Simulation summary

formula  space group  case  theory  remark  result
(101)-oriented α-cristobalite SiO2 with surface Si–H species at an areal density of 4.9 nm⁻²  -  reaction Si-H* + BuSH → Si-SBu* + H2 (BuSH = butanethiol), 1.63 nm² cell  optB88-vdW//r2SCAN+rVV10  not checked against measurements  E(adsorbed products) − E(separated reactants) -0.91 eV; net reaction energy with reactants and products at infinite separation -0.86 eV; product desorption energy 0.05 eV
F-43m 3C-SiC with In impurities filling 3.7% of the Si sites (N_In = 1.8×10²¹ cm⁻³)  -  periodic array of neutral dopants, at the undoped r2SCAN lattice, no spin-orbit coupling  LAK on r2SCAN geometries  not checked against measurements  computed E_g (undoped host) 2.132 eV
polar o-HfO2 with 6.25% of the cations replaced by Ca and 3.12% of the O sites left vacant as compensation  -  stress-free, one quasi-random Hf30Ca2O62 cell  HSE06 on r2SCAN+rVV10 geometries  not checked against measurements  computed energy band gap (counting any defect levels) 5.15 eV
MFM capacitor of tetragonal (P4mm) PbTiO3 (001) with its Rh-terminated RhAl(001) top and bottom electrodes shorted  -  16 cation planes thick, ending in TiO2 below and PbO above, CsCl-type RhAl strained to fit the film, abrupt single-domain model, polarized away from the top interface  r2SCAN+rVV10  not checked against measurements; the electrode is strained by up to 7.8%  perpendicular strain ε_⊥ at the centre of the film, measured from bulk with the same in-plane lattice -2.2 %
bare Cu(111) slab  -  O atom (in MoO2; bonded to Mo) of the adsorbed product of the step MoO2Cl* → MoO2* + Cl* (earlier: MoO2Cl2 dissociates at its bond to Cl), coverage 1.14 per nm²  r2SCAN on r2SCAN+rVV10 geometries  the product may have lower forms  ground-state q_Bader(O) -0.83 e; O Bader charge (core-hole state, incl. hole charge) -0.60 e; Bader electrons gained by the adsorbate upon core-hole creation (overestimates the charge transfer) 0.93
hydroxylated m-HfO2(-111) with 2.3 terminal and 2.3 bridging OH groups per nm²  -  band of the O-H stretch of OH bonded to two Hf (the higher in wavenumber of 2 such; one mode per cell) at the reacting site after the step O-HfCl3* + H2O → O-HfCl2(OH)* + HCl (earlier: HfCl4 binds at O-H and loses Cl as HCl), 1.3 nm² cell  r2SCAN+rVV10  not checked against measurements; the product may have lower forms  per-cell infrared absorption intensity for light polarized normal to the surface 1.4 km/mol
ruthenium metal (Ru)  P63/mmc, hexagonal  copper on a ruthenium site at an I1-type (0001) stacking fault  r²SCAN  this method missed its lab check; the reference site may not be converged  Δγ per 1% of sites (dilute random solution estimate) -12.8 mJ/m²
zinc blende GaN doped with Ge on 6.25% of cation sites, charge-compensated by cation vacancies on 2.08% of cation sites  -  stress-free, one quasi-random Ga44Ge3N48 cell  HSE06 on r2SCAN+rVV10 geometries  not checked against measurements  VBO vs. wurtzite phase, anion-site alignment -0.15 eV; ΔE_c relative to wurtzite (anion-aligned) -0.18 eV
Cu2O(100) slab with 5.6 bridge-bonded OH per nm² (native Cu oxide model)  -  HfCl4 adsorbed, 1.43 nm² cell, gas at 10 Pa  transition-state theory on optB88-vdW//r2SCAN+rVV10  not checked against measurements  log10 of the fractional coverage of physisorbed or chemisorbed intact molecules in equilibrium with the gas at 250 °C, not counting reactions -0.1
ligand-exchange pathway from IrCl(CO)3 + Zn(C2H5)2 to Ir(C2H5)(CO)3 + Zn(C2H5)Cl in the gas phase  -  -  r2SCAN-D4//ωB97X-D3(BJ)  not checked against measurements  ΔH_rxn at 298 K -51.5 kJ mol⁻¹
gas-phase ion-pair formation e⁻ + B(tBu)Cl2 → B(tBu)Cl⁺ + Cl⁻ + e⁻  -  -  PBE0-D3(BJ)//ωB97X-D3(BJ)  not checked against measurements  thermodynamic energy threshold E_thr at 0 K 8.06 eV
moly disilicide (MoSi2)  I4/mmm, tetragonal  mode I cleavage on (111), C11b structure, cut between atomic planes 0.37 Å apart, with Si outermost on both sides  r²SCAN  -  broken-bond density 43.4 per nm²; P-wave modulus perpendicular to the plane 478 GPa
amorphous Ga-Zn oxide (Ga:Zn = 1:1)  -  Ga atom (bonded to 5 O; 3.74 Å from the defect) at an O vacancy (charge 0; the missing O was bonded to 1 Ga and 3 Zn; nearest metals Zn at 1.5 Å, Ga at 1.7 Å, Zn at 1.8 Å, Zn at 2.5 Å and Ga at 3.3 Å)  r²SCAN  such values missed their lab check; a learned potential made the glass  ⁷¹Ga quadrupole coupling constant (C_Q) -24.0 MHz; quadrupole asymmetry parameter η 0.49
clean TiN(100) surface  -  MoF6 adsorbed on a full inhibitor layer of ethanol (bound by EtOH → C2H5O* + ½ H2; 6.7 per nm²), 1.78 nm² cell  r2SCAN+rVV10  not checked against measurements; it binds more strongly between the inhibitors; its electronic state is in doubt; the adsorbed precursor is ionized, so this holds only at about one per cell  ΔE_ads for the molecularly adsorbed state (negative = stable) -1.58 eV
polar o-Hf0.5Zr0.5O2 with 6.25% of the cations replaced by Ca and 3.12% of the O sites left vacant as compensation  -  (111) film at 0% biaxial strain, one quasi-random Hf15Zr15Ca2O62 cell, single domain, axis 1 the long one and 3 along the polarization as counted from fluorite  r²SCAN  not checked against measurements  piezoelectric tensor component e33 -0.97 C m⁻²; piezoelectric tensor component e31 -1.12 C m⁻²; piezoelectric tensor component e32 -1.49 C m⁻²; piezoelectric tensor component e15 -0.19 C m⁻²; piezoelectric tensor component e24 0.60 C m⁻²
inward migration of atomic nitrogen at the (111) surface of rhodium  -  the most weakly bound atom of an adsorbed layer of 5.3 N atoms/nm² (3 per cell), with the others left on the surface, from its most stable site up to 2.15 Å deep to that 2.15 to 4.3 Å deep  rev-vdW-DF2  not checked against measurements  overall barrier height excluding zero-point energy 2.11 eV; ZPE correction to E_a -0.02 eV; frequency prefactor evaluated at 300 °C 8e+12 s⁻¹